Calculated properties

DFT (r2SCAN) run on Cu2SnSe2S (space group Cmc21), (010) surface finished: E_vac − EF = 5.11 eV
DFT (r2SCAN) run on (331)-oriented cubic intermetallic Ti₂WIn surface (space group #225) finished: E_vac − EF = 4.31 eV
DFT (r2SCAN) run on (001)-oriented orthorhombic molybdenum digermanide surface finished: E_vac − EF = 4.73 eV
DFT (r2SCAN) run on Mn8Rh (space group I4/mmm), (001) surface finished: E_vac − EF = 3.64 eV
DFT (r2SCAN) run on Ca2RhAl3 (space group P63/mmc), (21-30) surface finished: E_vac − EF = 3.31 eV
r2SCAN+rVV10 run on (0001)-oriented trigonal Sb₃TeSe₂ surface (space group #164) finished: E_vac − EF = 4.46 eV
DFT (PBEsol) run on (0001)-oriented trigonal intermetallic Ti₃MoGa₂ surface (space group #164) finished: E_vac − EF = 3.60 eV
DFT (r2SCAN) run on rhombohedral zirconium titanium oxide (Zr₆Ti₁₂O) (space group #166), (011̄1)-oriented surface finished: E_vac − EF = 3.88 eV
DFT (PBEsol) run on (111)-oriented tetragonal intermetallic SrAg₂Bi₂ surface (space group #129) finished: E_vac − EF = 3.97 eV
DFT (r2SCAN) run on (100)-oriented orthorhombic intermetallic Er₃Tl surface (space group #62) finished: E_vac − EF = 3.47 eV
DFT (r2SCAN) run on orthorhombic scandium gallium phosphide (Sc₂GaP) (space group #63), (010)-oriented surface finished: E_vac − EF = 3.94 eV
DFT (r2SCAN) run on tetragonal barium silver oxide (BaAgO₂) (space group #123), (100)-oriented surface finished: E_vac − EF = 5.05 eV
r2SCAN+rVV10 run on SrGaGe (space group P63/mmc), (10-14) surface finished: E_vac − EF = 3.52 eV
DFT (r2SCAN) run on tetragonal niobium tungsten silicide (Nb₂WSi₂) (space group #127), (211)-oriented surface finished: E_vac − EF = 4.37 eV
DFT (LDA) run on monoclinic neodymium iron germanide (NdFeGe₂) (space group #11), (010)-oriented surface, without spin polarization finished: E_vac − EF = 4.19 eV
DFT (r2SCAN) run on orthorhombic erbium thallium sulfide (Er₃TlS) (space group #62), (101)-oriented surface finished: E_vac − EF = 3.56 eV
DFT (r2SCAN) run on Ba4GaO (space group P21/m), (010) surface finished: E_vac − EF = 2.05 eV
DFT (r2SCAN) run on orthorhombic strontium tungsten oxide (SrW₂O₆) (space group #62), (101)-oriented surface finished: E_vac − EF = 2.24 eV
DFT (PBEsol) run on orthorhombic lanthanum indium nitride (La₂InN) (space group #63), (151)-oriented surface finished: E_vac − EF = 2.61 eV
DFT (r2SCAN) run on monoclinic scandium hafnium nitride (Sc₂HfN₃) (space group #12), (101̄)-oriented surface finished: E_vac − EF = 1.99 eV
DFT (r2SCAN) run on TiCu3 (space group Pmmn), (121) surface finished: E_vac − EF = 4.34 eV
DFT (r2SCAN) run on orthorhombic niobium osmium boride (NbOsB) (space group #55), (101)-oriented surface finished: E_vac − EF = 4.00 eV
DFT (r2SCAN) run on rhombohedral titanium vanadium carbide (TiV₂C₂) (space group #166), (011̄5)-oriented surface finished: E_vac − EF = 4.43 eV
DFT (r2SCAN) run on cubic osmium silicide (Os₃Si₇) (space group #229), (110)-oriented surface finished: E_vac − EF = 4.72 eV
DFT (r2SCAN) run on (103)-oriented tetragonal intermetallic SrGa₂Al₂ surface (space group #139) finished: E_vac − EF = 3.91 eV
DFT (r2SCAN) run on (001)-oriented orthorhombic Ti₅ON₄ surface (space group #71) finished: E_vac − EF = 2.23 eV
r2SCAN+rVV10 run on monoclinic scandium bismuth telluride (Sc₃Bi₂Te) (space group #12), (131)-oriented surface finished: E_vac − EF = 3.71 eV
DFT (r2SCAN) run on (013)-oriented orthorhombic intermetallic Sc₇Al₃ surface (space group #71) finished: E_vac − EF = 3.09 eV
r2SCAN+rVV10 run on tetragonal BeP₂ (beryllium diphosphide) (space group #141), (103)-oriented surface finished: E_vac − EF = 5.20 eV
r2SCAN+rVV10 run on (101̄2)-oriented hexagonal intermetallic In₂Bi surface (space group #194) finished: E_vac − EF = 4.10 eV
DFT (r2SCAN) run on hexagonal yttrium tin antimonide (Y₁₀Sn₃Sb₃) (space group #189), (101̄2)-oriented surface finished: E_vac − EF = 3.41 eV
r2SCAN+rVV10 run on Y3GeTe2 (space group Immm), (001) surface finished: E_vac − EF = 3.10 eV